DFT results

Compound; Space group; System; Method; Cell volume per atom [Å^3/atom]
hexagonal Cs6AgAuS2; P-6m2; -; GGA-PBEsol; 50.1
tetragonal CuCd2GaS4; I-42m; [001] axis strained uniaxially by -1%; HSE; 22.1
tetragonal Zr6RuRh; I4/mmm; -3.6% (001) biaxial strain; r²SCAN; 19.6
trigonal Gd2CN2O2; P-3m1; -0.75% (0001) biaxial strain; GGA-PBEsol; 14.1
trigonal VSeTe; P-3m1; -; rev-vdW-DF2; 22.4
Y5CoLi4; P4/mmm; -; GGA-PBEsol; 23.3
Li2NaTaSe2S2; Fmm2; -; HSE; 25.2
tetragonal SiGe7; P-4m2; [001] axis strained uniaxially by -3%; r²SCAN; 22.1
monoclinic TaTiNb16; C2/m; -; GGA-PBEsol; 17.4
Hf2TaTiCr8; P-4m2; -; HSE; 13.8
tetragonal Ca2V2Ni11Pd; I4/mmm; -; r²SCAN; 12.6
monoclinic LiNaBi2Te4; P2/m; -; GGA-PBEsol; 30.4